## Pt2VO6 in C2/m, temperature: 300
hybrid DFT (HSE06) results
remark: without scattering by spins
mean lattice thermal conductivity with one isotope of each element at 300 K by the Boltzmann equation in HSE06: 38.50 W/(m K)

## Ga2V3O8 in C2/c
Boltzmann equation in the hybrid HSE06 results
remark: without scattering by spins
ratio of the best direction's lattice thermal conductivity to the worst's at 300 K by the Boltzmann equation in HSE06: 1.60
lattice thermal conductivity in its worst direction at 300 K by the Boltzmann equation in HSE06: 14.57 W/(m K)
mean lattice thermal conductivity in HSE06 at 300 K: 19.8 W/(m K)